{"formula": "P on Ti's site in amorphous TiB2", "case": "mean over sites", "xc": "DFT (r2SCAN)", "remark": "not checked against measurements; a learned potential made the glass; some hops end in hardly any well; sites were chosen for an easy hop of the host's atom", "migration barrier into a neighboring Ti vacancy [eV]": 0.59}